Calculations on trigonal mercury chloride (HgCl₂) (space group P3m1, #156) with r2SCAN+rVV10 yield a frequency of the lowest Γ-point optical mode (negative values denote imaginary frequencies) of 16.07 1/cm.

Calculations on tetragonal scandium sodium telluride (ScNaTe₂) (space group P-42₁m, #113) with AM05 yield a frequency of the lowest Γ-point optical mode (negative values denote imaginary frequencies) of -66.38 1/cm.